BeAg2SnTe3S (P1)
functional: BEEF-vdW
volume: 29.2 Å³ per atom